First-principles data

| compound | space group | case | theory | result |
|---|---|---|---|---|
| Y2Pd5Cu5 | Pmmm | - | mBEEF | density of states within about 0.4 eV of the Fermi level 0.318 states/eV per atom |
| HfPd3Te7Se | P3m1 | point defect S_{Te} (site 2 of 7), 1 in every 21 substituted | hybrid DFT (HSE06) | density of states within about 0.4 eV of the Fermi level 0.334 states/eV per atom |
| Ca2Pd4Ge3Si | P-4m2 | neutral Pd vacancy (site 3 of 3), 30-atom cell | DFT (r2SCAN) | density of states within about 0.4 eV of the Fermi level 0.441 states/eV per atom |
| BaPt2As2 | I4/mmm | neutral Ba vacancy, 30-atom cell | DFT (r2SCAN) | density of states within about 0.4 eV of the Fermi level 0.406 states/eV per atom |
| Ti2RhNiSb2 | R3m | point defect V_{Ni}⁰, periodic cell with 24 atoms | DFT (PBEsol) | density of states within about 0.4 eV of the Fermi level 0.610 states/eV per atom |
| Ta13W3 | Amm2 | - | r2SCAN+D3(BJ) | density of states within about 0.4 eV of the Fermi level 1.080 states/eV per atom |
| Sc3Hf3MnTeSe | P-6 | - | hybrid DFT (HSE06) | density of states within about 0.4 eV of the Fermi level 0.513 states/eV per atom; spin polarisation near the Fermi level -5.85 %; largest spin moment on one atom 2.852 μB |
| Y3RhAlIn2Ge2 | Ama2 | - | DFT (r2SCAN) | density of states within about 0.4 eV of the Fermi level 0.307 states/eV per atom; energy of mixing from Y3RhAl3Ge2 and Y3RhIn3Ge2 in the P-62m structure 3.883 meV/atom |
| Ti2Ru3IrAl2 | P4/mmm | point defect Co_{Ru} (next to 4 Al and 4 Ti), 1 in every 12 substituted | hybrid DFT (HSE06) | density of states within about 0.4 eV of the Fermi level 0.195 states/eV per atom |
| NiZnAs | P4/nmm | - | hybrid DFT (HSE06) | density of states within about 0.4 eV of the Fermi level 0.288 states/eV per atom |
| CuMn2Se4 | Fd-3m | - | GAM | density of states within about 0.4 eV of the Fermi level 0.416 states/eV per atom; spin polarisation near the Fermi level 81.55 %; largest spin moment on one atom 3.879 μB |
| Zr3Ti3NbN7 | Cm | point defect O_{N} (site 1 of 7), 1 in every 21 substituted | BEEF-vdW | density of states within about 0.4 eV of the Fermi level 0.408 states/eV per atom |
| Ba2Au6Tl3In3 | Pm | - | r2SCAN+D3(BJ)-ATM | density of states within about 0.4 eV of the Fermi level 0.352 states/eV per atom; energy of mixing from BaAu3In3 and BaAu3Tl3 in the Pmmn structure -0.124 meV/atom |
| hcp titanium | - | - | hybrid DFT (HSE06) | density of states within about 0.4 eV of the Fermi level 0.724 states/eV per atom |
| Co2NiAl | I-4m2 | neutral Ni-on-Co antisite (site 2 of 2), 32-atom cell | DFT (PBEsol) | density of states within about 0.4 eV of the Fermi level 1.029 states/eV per atom; spin polarisation near the Fermi level -49.91 %; net spin moment of the cell 20.29 μB; largest spin moment on one atom 1.471 μB |
| La8P3NS3 | R-3m | point defect Cl_{S}, 1 in every 6 substituted | HISS | density of states within about 0.4 eV of the Fermi level 0.505 states/eV per atom |
| Y2PtNi3Si4 | P-4m2 | point defect Pb_{Si} (site 1 of 3), 1 in every 16 substituted | r2SCAN+rVV10 | density of states within about 0.4 eV of the Fermi level 0.453 states/eV per atom |
| SrMgIrO6 | P312 | point defect Sr_{i}⁰, periodic cell with 27 atoms | DFT (r2SCAN) | density of states within about 0.4 eV of the Fermi level 0.634 states/eV per atom |
| ordered Ga2.5Al1.5N3P | Cm | - | DFT (PBEsol) | density of states within about 0.4 eV of the Fermi level 0.037 states/eV per atom |
| RhNi2Al3 | P4/mmm | - | DFT (r2SCAN) | density of states within about 0.4 eV of the Fermi level 0.403 states/eV per atom |
| HfCo4Zn8 | C2/m | - | hybrid DFT (HSE06) | density of states within about 0.4 eV of the Fermi level 0.276 states/eV per atom; spin polarisation near the Fermi level 18.41 %; largest spin moment on one atom 1.823 μB |
| TiIr2Cu | P4/mmm | neutral Ir vacancy, 32-atom cell | DFT (r2SCAN) | density of states within about 0.4 eV of the Fermi level 0.676 states/eV per atom |
| Y5ScSb6 | C2/m | - | r2SCAN+SOC | density of states within about 0.4 eV of the Fermi level 0.126 states/eV per atom |
| Ag7Cu | Cmmm | - | hybrid DFT (HSE06) | density of states within about 0.4 eV of the Fermi level 0.222 states/eV per atom |
| GaAl2N2P | P3m1 | point defect V_{N}⁰ (next to 1 Al and 3 Ga), periodic cell with 24 atoms | r2SCAN+SOC | density of states within about 0.4 eV of the Fermi level 0.153 states/eV per atom |
| Pt3Pd4Au | C2/m | point defect Au_{Pt}⁰ (next to 8 Pd and 4 Pt), periodic cell with 32 atoms | hybrid DFT (HSE06) | density of states within about 0.4 eV of the Fermi level 1.080 states/eV per atom |
| MnPt8 | I4/mmm | neutral Pt vacancy (next to 2 Mn and 10 Pt), 27-atom cell | DFT (r2SCAN) | density of states within about 0.4 eV of the Fermi level 1.014 states/eV per atom; spin polarisation near the Fermi level 18.07 %; net spin moment of the cell 14.14 μB; largest spin moment on one atom 4.146 μB |
| V3PdCu | I4mm | neutral Cu-on-Pd antisite, 25-atom cell | WC | density of states within about 0.4 eV of the Fermi level 0.904 states/eV per atom |
| CrAg3S4 | I-42m | point defect V_{Cr}⁰, periodic cell with 32 atoms | TASK | density of states within about 0.4 eV of the Fermi level 0.552 states/eV per atom; spin polarisation near the Fermi level 24.35 %; largest spin moment on one atom 2.121 μB |
| LiBa5Nb4O15 | R-3m | point defect S_{O} (site 1 of 3), 1 in every 15 substituted | hybrid DFT (HSE06) | density of states within about 0.4 eV of the Fermi level 0.121 states/eV per atom |
| Ba4Ir2O9 | P-3m1 | - | hybrid DFT (HSE06) | density of states within about 0.4 eV of the Fermi level 0.167 states/eV per atom; spin polarisation near the Fermi level -100 %; largest spin moment on one atom 0.989 μB |
| NbPd5Al | P4/mmm | - | hybrid DFT (HSE06) | density of states within about 0.4 eV of the Fermi level 0.284 states/eV per atom |